Compound	Symmetry	Case	Method	Remark	Result
rhombohedral Nb3Hf4ZrN8	R3m, no. 160	P = 10 GPa	r2SCAN meta-GGA	-	density of states within about 0.4 eV of the Fermi level 0.306 states/eV per atom
ZrTa6C7	R-3m	at 16 GPa	DFT (PBEsol)	-	density of states within about 0.4 eV of the Fermi level 0.283 states/eV per atom
orthorhombic TaHfSi2	Pmm2, no. 25	P = 2.5 GPa	r2SCAN meta-GGA	-	density of states within about 0.4 eV of the Fermi level 0.422 states/eV per atom
Ta2WMoSe8	P3m1	-	PBE+D3(BJ)	-	density of states within about 0.4 eV of the Fermi level 0.352 states/eV per atom
orthorhombic ordered Hf0.5Zr0.5NbO4	Pmm2, no. 25	(001) in-plane biaxial strain of -1%	DFT (PBEsol)	doubtful: the average over energy may be far from the value at the Fermi level itself, and can even change the other way	density of states within about 0.4 eV of the Fermi level 0.468 states/eV per atom
tetragonal Ni4CoSi10	I4/m, no. 87	under +4.5% shear between [001] and [100]	DFT-LDA	-	density of states within about 0.4 eV of the Fermi level 0.242 states/eV per atom; energy relative to the unstrained cell 9.111 meV/atom; shear stress 4.899 GPa
trigonal Al2V3Ti3C4	P3m1, no. 156	-	WC	-	density of states within about 0.4 eV of the Fermi level 0.435 states/eV per atom
trigonal TaSiC2	P3m1, no. 156	P3m1 atomic arrangement with 25% mixed pairs	LAK	-	density of states within about 0.4 eV of the Fermi level 0.207 states/eV per atom